Computed values

crystal & case & functional & remark & result \\
\hline
rock salt GaN with Li on 16.7% of the cation sites and Ta on 16.7% of the cation sites & stress-free, one quasi-random Ga32Li8Ta8N48 cell & r²SCAN & not checked against measurements & unit-cell dimension a 4.280 Å \\
h-BN-like ZnS with 25% Mg substitution on the cation sublattice, layers constrained to be planar & 0 GPa, Zn$_{36}$Mg$_{12}$S$_{48}$ quasirandom supercell, single configuration & DFT-LDA & not checked against measurements & unit-cell dimension a 3.991 Å; c lattice parameter 5.484 Å \\
Ca/Sn co-doped rocksalt AlN with 8.33% Ca and 8.33% Sn on the cation sites & 0 GPa, Al$_{40}$Ca$_4$Sn$_4$N$_{48}$ quasirandom supercell, single configuration & r²SCAN & not checked against measurements & unit-cell dimension a 4.176 Å \\
rock salt AlN with Mg on 4.17% of the cation sites and Ge on 4.17% of the cation sites & stress-free, one quasi-random Al44Mg2Ge2N48 cell & r2SCAN+rVV10 & not checked against measurements & unit-cell dimension a 4.050 Å \\
layered hexagonal (held flat) Al0.67Sc0.33N with Ca on 8.33% of the cation sites and Ti on 8.33% of the cation sites & stress-free, one quasi-random Al24Sc16Ti4Ca4N48 cell & r²SCAN & not checked against measurements & unit-cell dimension a 3.507 Å; c lattice parameter 4.364 Å \\
perovskite-type BaTiO$_3$ incorporating 1 Sc on the Ti sublattice and 1 H in the interstices per 8 formula units & zero-stress geometry in P1, lowest-energy atomic arrangement found, axes chosen so that a$_{pc}$ ≤ b$_{pc}$ ≤ c$_{pc}$ & GGA-PBEsol & not checked against measurements & length of lattice vector a 3.985 Å; length of lattice vector b 4.021 Å; unit cell parameter c 4.061 Å; V/f.u. 65.07 Å3; mean bridging-anion bond angle between neighbouring octahedra 172.9 °; max. cell-angle deviation from 90° 0.4 ° \\
zinc blende AlN with Zn on 4.17% of the cation sites and Ge on 4.17% of the cation sites & stress-free, one quasi-random Al44Zn2Ge2N48 cell & r²SCAN & not checked against measurements & unit-cell dimension a 4.382 Å \\
rock salt ZnO with S on 8.33% of the anion sites & relaxed lattice, Zn$_{48}$O$_{44}$S$_4$ simulation cell & GGA-PBEsol & not checked against measurements & unit-cell dimension a 4.345 Å \\
zinc blende Al0.75Sc0.25N with Ca on 4.17% of the cation sites and Hf on 4.17% of the cation sites & stress-free, one quasi-random Al32Sc12Hf2Ca2N48 cell & GGA-PBEsol & not checked against measurements & unit-cell dimension a 4.550 Å \\
wurtzite-type ZnO with manganese substituted on 25% of the cation sites & 0 GPa, Zn$_{36}$Mn$_{12}$O$_{48}$ quasirandom supercell, single configuration & GGA-PBEsol & not checked against measurements; an electronic state is unsure & unit-cell dimension a 3.255 Å; c lattice parameter 5.258 Å \\
polar orthorhombic (Pca21) HfO$_2$ with Sr on 6.25% of the cation sites and Mo on 6.25% of the cation sites & 0 GPa, Hf$_{28}$Sr$_2$Mo$_2$O$_{64}$ quasirandom supercell, single configuration & DFT-LDA & not checked against measurements & unit-cell dimension a 5.195 Å; unit-cell dimension along the b axis 5.008 Å; c lattice parameter 5.030 Å \\
perovskite cell of 8 SrTiO$_3$ units with co-substitution of 2 Sr by Nd and 2 Ti by Al & single SQS, zero stress, space group Cm, pseudocubic a ≤ b ≤ c & GGA-PBEsol & not checked against measurements & length of lattice vector a 3.841 Å; length of lattice vector b 3.858 Å; unit cell parameter c 3.858 Å; V/f.u. 57.18 Å3; mean bridging-anion bond angle between neighbouring octahedra 167.3 °; max. cell-angle deviation from 90° 0.2 ° \\